Calculated properties

| formula | symmetry | functional | quasiparticle band gap from QSGW including vertex corrections [eV] | minimum direct band gap from QSGW with vertex corrections [eV] | experimental value |
|---|---|---|---|---|---|
| Bi2O6Sr | P-31m, #162 | QSGW with the vertex | 3.70 | 3.86 | optical gap = 2.0 eV (diffuse reflectance) |
| beta-silicon nitride | P63/m, #176 | QSGW with the vertex | 7.46 | 7.68 | Si3N4 (amorphous): band gap = 5.0 eV (stoichiometric); Si3N4 (c (cubic), Fd-3m): band gap = 4.8 eV |
| silver gallium telluride (AgGaTe2) | I-42d, #122 | QSGW with the vertex | 1.63 | 1.63 | band gap = 1.32 eV (chalcopyrite, 300 K), band gap = 1.32 eV (chalcopyrite, 298 K, direct) |
| CdInSbTe | R3m, #160 | QSGW with the vertex | 0.89 | 0.89 | - |
| Ag2BeSiTe4 | I-4, #82 | QSGW with the vertex | 2.07 | 2.19 | - |
| Zn(NO3)2·2H2O | P21/c, #14 | QSGW with the vertex | 8.44 | 8.51 | - |
| Ca2NO3P | Pnma, #62 | QSGW with the vertex | 7.49 | 7.49 | - |
| rhombohedral arsenic tritelluride | - | QSGW with the vertex | 0.38 | 0.43 | As2Te3 (monoclinic, C2/m): band gap = 1.0 eV (0 K) |